Computed values

Task: estimate the optB88-vdW//r2SCAN+rVV10 result for the reaction Ru(dmbd)(CO)3 → Ru(CO)3* + dmbd* (Ru(dmbd)(CO)3 = tricarbonyl(2,3-dimethylbutadiene)ruthenium) at a full inhibitor layer of butanal (bound by butanal → C4H7O* + ½ H2; 5.6 per nm²) on pristine (100) surface of TiN (1.78 nm² supercell) (remark: not checked against measurements; from a constrained structure, not a true saddle; the inhibitors move aside, over an unknown barrier).
Answer: ETS − E(separated reactants) 4.71 eV, reaction barrier from the adsorbed state 5.58 eV and inhibitor-induced shift in transition-state energy (inhibited minus uninhibited surface, each at its best site) 5.63 eV

Q: What does ωB97M-V//r2SCAN+rVV10 give for the reaction [CHO2]* + MoO2Cl2 → Cl* + [CHO2]MoO2Cl* at a full inhibitor layer of HCOOH (bound by HCOOH + OH* → CHO2* + H2O; 4.5 per nm²) on amorphous Al2O3 with 7.2 OH per nm² (1.11 nm² cell) (remark: not checked against measurements; an unconfirmed saddle; one patch of a glass that a learned potential made; the slab has a lower form)?
A: The ETS − E(separated reactants) is 0.31 eV and the reaction barrier from the adsorbed state is 1.40 eV.